DFT results

BEEF-vdW gives tetragonal Mn2Sr2OSe2F2 (I4/mmm) (spins alternating (101) planes) a magnetic moment of 0.00 Bohr magnetons per atom.
rMS-RPBEl gives hexagonal AlFe3Ge2 (P6/mmm) (spins alternating (0001) planes) a magnetic moment of 0.00 Bohr magnetons per atom.
r2SCAN+rVV10 predicts that tetragonal Fe3RuTa4 (P4/mmm) has a magnetic moment of 0.47 Bohr magnetons per atom.
PBEsol predicts that Y2FeC2 (C2/m) (-3% biaxial strain in the (001) plane) has a magnetic moment of 0.09 Bohr magnetons per atom.
optB88-vdW predicts that trigonal Mn2BiF9 (P-3m1) has a magnetic moment of 0.67 Bohr magnetons per atom.
PBEsol gives Sc2Fe7 (C2/m) a magnetic moment of 1.47 Bohr magnetons per atom.
PBEsol predicts that Ti3Pd2PtIn3 (P-62m) (+3.6% uniaxial strain along [0001], other dimensions held) has a magnetic moment of 0.13 Bohr magnetons per atom.
r²SCAN gives manganese aluminum boride MAB phase (+2.4% biaxial strain in the (001) plane) a magnetic moment of 0.22 Bohr magnetons per atom.
BEEF-vdW gives orthorhombic InMn5 (Cmmm) (remark: doubtful) a magnetic moment of 0.53 Bohr magnetons per atom.
PBEsol gives V2Pt2S6TeSe (Cm) (on the lattice of Nb2Pt2S6TeSe) a magnetic moment of 0.17 Bohr magnetons per atom.
r2SCAN-L gives orthorhombic PtCo (Pmma) (at 20 GPa) a magnetic moment of 1.15 Bohr magnetons per atom. In the lab, PtCo (tetragonal, P4/mmm) at ambient pressure shows a saturation moment per atom of 1.18 μB (low temperature).
N12 predicts that Ru9Co (P-6m2) has a magnetic moment of 0.12 Bohr magnetons per atom.
PBEsol gives tetragonal Ni6CrSb (P4/mmm) (-0.8% uniaxial strain along [110]) a magnetic moment of 0.29 Bohr magnetons per atom.
TASK predicts that tetragonal Ga2PdCo2IrMn2 (P-4m2) has a magnetic moment of 1.26 Bohr magnetons per atom.
rMS-RPBEl predicts that tetragonal NiUP2 (P4/nmm) has a magnetic moment of 0.30 Bohr magnetons per atom.
HSE12s gives tetragonal CrLaCl2F4 (I4/mmm) (-1% biaxial strain in the (001) plane) a magnetic moment of 0.38 Bohr magnetons per atom.
v2-sregTM predicts that orthorhombic PdCo3Mn (Imm2) has a magnetic moment of 1.31 Bohr magnetons per atom.
r²SCAN gives trigonal CoPdRu (P3m1) a magnetic moment of 0.72 Bohr magnetons per atom.
HSE06 predicts that orthorhombic Fe6CoW (Fmmm) has a magnetic moment of 2.10 Bohr magnetons per atom.
r²SCAN predicts that monoclinic Sn6Ru5Co (C2/m) (+2.4% biaxial strain in the (001) plane) (remark: doubtful: the cells may be in different spin or electronic states, so their differences needn't come from the stated change) has a magnetic moment of 0.45 Bohr magnetons per atom.
PBEsol predicts that CrTiSiC3 (P3m1) (on the lattice of WTiSiC3) has a magnetic moment of 0.30 Bohr magnetons per atom.
r²SCAN predicts that trigonal AgOsTaO6 (P312) has a magnetic moment of 0.22 Bohr magnetons per atom.
r²SCAN predicts that Pb2YFe3O8 (P4/mmm) (on the lattice of Ba2YFe3O8) has a magnetic moment of 1.05 Bohr magnetons per atom.
SOGGA11 predicts that monoclinic Ni6Pt2Fe6CoMn (Cm) has a magnetic moment of 1.45 Bohr magnetons per atom.
PBEsol predicts that tetragonal TiPrGe (P4/nmm) (+0.8% biaxial strain in the (100) plane) (remark: doubtful) has a magnetic moment of 0.76 Bohr magnetons per atom.
SOGGA predicts that trigonal Bi2PrZn3 (P-3m1) (+1.2% biaxial strain in the (0001) plane) has a magnetic moment of 0.43 Bohr magnetons per atom.
PBEsol+SOC gives cubic ZnNiFeTi (F-43m) (on the lattice of TiFeNiAl) (remark: doubtful) a magnetic moment of 0.00 Bohr magnetons per atom.
r²SCAN predicts that monoclinic Pd10MoV (C2/m) has a magnetic moment of 0.10 Bohr magnetons per atom.
r²SCAN predicts that PdFe4 (C2/m) has a magnetic moment of 2.34 Bohr magnetons per atom.
mBEEF predicts that rhombohedral IrCo3TaTi (R3m) has a magnetic moment of 0.54 Bohr magnetons per atom.
HSE06 gives trigonal MoNa2F6 (P-31m) a magnetic moment of 0.22 Bohr magnetons per atom.
PBEsol gives tetragonal Cu4MnS5 (I-4) (+1% biaxial strain in the (001) plane) (remark: doubtful: the smearing may have much effect on the result) a magnetic moment of 0.10 Bohr magnetons per atom.